Simulation summary

## Hf<sub>3</sub>SnC<sub>4</sub> in Pm
HSE06 results
remark: doubtful: it includes the strain energy of another functional's geometry
enthalpy of formation: 0.24 eV atom⁻¹